1. amorphous InGaZnO4 (a-InGaZnO4), Zn atom (bonded to 5 O at 1.97 to 2.20 Å) (the lower in coupling of 2 such), quenched, defect-free, sample ID 7: LAK on r2SCAN geometries (remark: such values missed their lab check; a learned potential made the glass) ⁶⁷Zn C_Q 11.7 MHz